crystal & symmetry & case & method & remark & result \\
\hline
Al2Cu & P-3m1 & (10-10) surface, 7.5 Å film & DFT-PBE & - & mean nearest-neighbour distance 2.496 angstrom; extent of the slab's atomic coordinates along the surface normal 6.194 angstrom; shortest interatomic contact 2.485 angstrom \\
monoclinic SnGeSb4Se8 & Cm, #8 & 2D form, 2 layers & PBE+D3(BJ) & - & mean nearest-neighbour distance 2.778 angstrom; vertical distance between the top and bottom atoms 23.56 angstrom; average spacing between neighboring layers 13.04 angstrom \\
rutile MgF2 & P42/mnm & (100) surface, 6.9 Å film & DFT-PBEsol & - & E_surf 0.77 J/m2 \\
monoclinic LiCoF4(0 1 0) surface & P2_1/c, #14 & 9.6 Å film & DFT-PBE & not the ground state & net magnetization 0.67 μ_B/atom \\